crystal  symmetry  method  mean distance d<sub>avg</sub> of the 12 nearest atoms from the Ta site [angstrom]
monoclinic Al<sub>9</sub>NbTa<sub>2</sub>  C2/m, no. 12  r2SCAN  2.813